Formula  System  Theory  Remark  ΔEB(Ga 1s, initial state) with respect to the pristine-film Ga average [eV]  Ga 1s binding energy shift in the initial-state approximation, relative to the same atom without the defect [eV]
a-InGaZnO4 (low density, 5.24 g/cc)  Ga atom (bonded to 4 O; 3.47 Å from the defect) at an O vacancy (charge 0; the missing O was bonded to 1 In, 1 Ga and 1 Zn; nearest metals Ga at 1.5 Å, Zn at 1.7 Å, In at 2.3 Å, Zn at 3.0 Å and Zn at 3.2 Å)  r²SCAN  not checked against measurements; a learned potential made the glass; the structure isn't a minimum in HSE06; with the core hole its sign may differ  -0.27  0.02
Ga2O3 in the amorphous state  Ga atom (bonded to 4 O; 3.34 Å from the defect) at an O vacancy holding two H (charge +2; as one H on metal and a hydroxyl; the missing O was bonded to 3 Ga; nearest metals Ga at 1.8 Å, Ga at 1.9 Å, Ga at 2.4 Å, Ga at 3.1 Å and Ga at 3.5 Å)  r²SCAN  not checked against measurements; a learned potential made the glass; without the cell's charged background, about 0.2 eV higher per unit of positive charge; with the core hole its sign may differ  0.08  0.26